Simulation summary

LDA run on Li₅NBr₂ (space group Immm, No. 71), +3.38% shear strain between [010] and [100] finished: calculated Eg^dir = 2.503 eV
HSE06 run on wurtzite CdSe (space group P63mc) finished: calculated Eg^dir = 1.561 eV; vs experiment: band gap 1.74 eV (300 K)